Simulation summary

formula & symmetry & theory & remark & energy relative to the composition-weighted average of GeTe$_{2}$ and TiTe$_{2}$ in their Pbcn forms [meV atom⁻¹] \\
\hline
Ti$_{3}$GeTe$_{8}$ & P2 & MACE-MPA-0 (machine-learned potential) & doubtful: the cell and its end members may not have kept one structure & 6.513 \\
TiGeTe4 & P21212 & HSE12+SOC & doubtful: the cell and its end members may not have kept one structure & 50.42 \\